Calculated properties

Formula, System, Theory, Remark, "lg(k/s⁻¹) of the lowest-barrier H⁺ hop to a different O at 100 °C, charge state +1", "lg(k/s⁻¹) of the lowest-barrier H⁺ hop to a different O at 250 °C, charge state +1", "lg(k/s⁻¹) of the lowest-barrier H⁺ hop to a different O at 400 °C, charge state +1"
H interstitial in amorphous In-Al-O (In:Al = 2:1), average over sites, r2SCAN + transition-state theory, a learned potential made the glass; not checked against measurements, 4.1, 6.5, 7.9